Calculated properties

K2MgSn2S6 in C2/m by r²SCAN+rVV10 -> incompressibility 42 GPa
CsMnP6O18 in P-1 by r²SCAN+U -> saturation magnetization 0.11 T
YMnNiSi2 in I-4m2 by r²SCAN -> average volume per atom 16 Å³ per atom
Cu3InTiTe4 in P2_1/m by HSE -> calculated min. direct gap 1.42 eV, calculated E_g (with SOC) 0.93 eV, calculated lowest direct bandgap including spin-orbit interaction 1.40 eV